First-principles data

Calculations on tetrakis(dimethylamido)hafnium adsorbed on a full inhibitor layer of trimethoxy(propyl)silane (bound by Si(nPr)(OMe)3 → SiC5H13O2* + CH2O* + ½ H2; 2.0 per nm²) on W (110), bare (1.48 nm² periodic slab model) with optB88-vdW//r2SCAN+rVV10 (remark: not checked against measurements; the inhibitors move aside, over an unknown barrier) yield a molecular adsorption energy (negative if bound) of -1.10 eV.
With r2SCAN+rVV10, we obtain for HfCl4 adsorbed on a full inhibitor layer of butylphosphonic acid (bound by BuPO3H2 + OH* → PC4H10O3* + H2O; 0.7 per nm²) on methylated amorphous SiO2 (a model of SiOCH), with 2.8 Si-CH3 and 1.4 OH per nm² (1.45 nm² cell) (remark: not checked against measurements; one patch of a glass that a learned potential made; the slab may have a lower form) a molecular adsorption energy (negative if bound) of -1.66 eV.
Calculations on tetrakis(dimethylamido)hafnium adsorbed on a full inhibitor layer of ethanol (bound by EtOH → C2H5O* + ½ H2; 4.7 per nm²) on Cu (111), bare (1.48 nm² periodic slab model) with rev-vdW-DF2//r2SCAN+rVV10 (remark: not checked against measurements) yield a molecular adsorption energy (negative if bound) of -0.53 eV.
With rev-vdW-DF2//r2SCAN+rVV10, we obtain for Mo(CO)6 adsorbed on 4H-SiC(0001) surface with one OH group bonded to each topmost Si (0.98 nm² periodic slab model) (remark: not checked against measurements; on the hexagonally stacked one of this polytype's two terraces) a molecular adsorption energy (negative if bound) of -0.31 eV.
Calculations on MoCl5 adsorbed on a full inhibitor layer of hexafluoroacetylacetone (enol) (bound by Hhfac + OH* → C5HO2F6* + H2O; 2.7 per nm²), less one molecule per cell, on a-Al<sub>2</sub>O<sub>3</sub> with an OH site density of 7.2 sites/nm² (1.11 nm² periodic slab model) with r2SCAN+rVV10 (remark: not checked against measurements; one patch of a glass that a learned potential made; the slab has a lower form) yield a molecular adsorption energy (negative if bound) of -1.02 eV.
With optB88-vdW//r2SCAN+rVV10, we obtain for H2O adsorbed on a full inhibitor layer of hexafluoroacetylacetone (enol) (bound by Hhfac → C5HO2F6* + ½ H2; 2.5 per nm²) on Ru (0001), bare (1.57 nm² periodic slab model) (remark: r2SCAN+rVV10 missed its lab check on layers' densities and losses; includes a rearrangement of the surface) a molecular adsorption energy (negative if bound) of -0.77 eV.
With HSE06-D3(BJ)//r2SCAN+rVV10, we obtain for butanal adsorbed on AlN(0001) with every outermost Al atom capped, 75% by NH<sub>2</sub> and 25% by NH<sub>3</sub> (1.00 nm² periodic slab model) (remark: not checked against measurements; a lower, reacted state exists; the polar slab has an unscreened field) a molecular adsorption energy (negative if bound) of -0.47 eV.
Calculations on tetrakis(dimethylamido)hafnium adsorbed on a full inhibitor layer of butanoic acid (bound by nPrCOOH + NH2* → C4H7O2* + NH3; 4.3 per nm²) on a-Si<sub>3</sub>N<sub>4</sub> surface bearing 4.3 NH<sub>2</sub> groups and 4.3 NH groups per nm² (1.16 nm² periodic slab model) with rev-vdW-DF2//r2SCAN+rVV10 (remark: not checked against measurements; one patch of a glass that a learned potential made; the slab has a lower form) yield a molecular adsorption energy (negative if bound) of -0.68 eV.
Calculations on H2 adsorbed on Cu2O(100) with 5.6 bridging OH per nm² (a model of copper's native oxide), carrying the product of O-H* + Ru(PhEt)(Et-chd) → O-Ru(PhEt)(Et-chd·H)* (1.43 nm² periodic slab model) with rev-vdW-DF2//r2SCAN+rVV10 (remark: not checked against measurements) yield a molecular adsorption energy (negative if bound) of -0.09 eV.
With rev-vdW-DF2//r2SCAN+rVV10, we obtain for Si2H6 adsorbed on clean silicon (100) surface with p(2×2) ordering of buckled dimers (1.18 nm² periodic slab model) (remark: this method missed its lab check on desorption) a molecular adsorption energy (negative if bound) of -0.60 eV.
With r2SCAN+rVV10, we obtain for B2H6 adsorbed on bare Si<sub>0.5</sub>Ge<sub>0.5</sub>(100) in the p(2×2) buckled-dimer reconstruction (1.22 nm² periodic slab model) (remark: not checked against measurements; one random arrangement of the alloy) a molecular adsorption energy (negative if bound) of -0.41 eV.
Calculations on H2 adsorbed on OH-terminated a-HfO<sub>2</sub> (6.7 groups/nm²) with MoOCl<sub>4</sub> dissociatively chemisorbed as MoOCl<sub>3</sub>* + Cl* (1.19 nm² periodic slab model) with rev-vdW-DF2//r2SCAN+rVV10 (remark: not checked against measurements; one patch of a glass that a learned potential made; the precursor's own reaction is doubtful; the reference surface relaxed to a lower form) yield a molecular adsorption energy (negative if bound) of -0.03 eV.
Calculations on bis(ethylcyclopentadienyl)ruthenium adsorbed on a full inhibitor layer of acetylacetone (enol) (bound by Hacac → C5H7O2* + ½ H2; 3.3 per nm²) on bare Mo(110) (1.54 nm² cell) with r2SCAN+rVV10 (remark: not checked against measurements) yield a molecular adsorption energy (negative if bound) of -0.68 eV.
Calculations on tricarbonyl(trimethylenemethane)ruthenium adsorbed on hydroxylated monoclinic ZrO2(-111), with 4.5 bridging OH per nm² (1.33 nm² cell) with optB88-vdW//r2SCAN+rVV10 (remark: not checked against measurements) yield a molecular adsorption energy (negative if bound) of -0.81 eV.
Calculations on tricarbonyl(trimethylenemethane)ruthenium adsorbed on a full inhibitor layer of hexanethiol (bound by HexSH → C6H13S* + ½ H2; 5.6 per nm²), less one molecule per cell, on clean TiN(100) surface (1.78 nm² periodic slab model) with r2SCAN+rVV10 (remark: not checked against measurements; its electronic state is in doubt) yield a molecular adsorption energy (negative if bound) of -0.57 eV.
Calculations on MoCl5 adsorbed on a full inhibitor layer of trimethoxy(propyl)silane (bound by Si(nPr)(OMe)3 + H* → SiC5H13O2* + CH4O; 2.0 per nm²) on a-TiO<sub>2</sub> with an OH site density of 4.1 sites/nm² (1.46 nm² periodic slab model) with rev-vdW-DF2//r2SCAN+rVV10 (remark: not checked against measurements; one patch of a glass that a learned potential made) yield a molecular adsorption energy (negative if bound) of -0.69 eV.